We ran PBEsol on enargite-type copper(I) tetrathiophosphate and found that its formation energy from the elements is -0.3 eV/atom.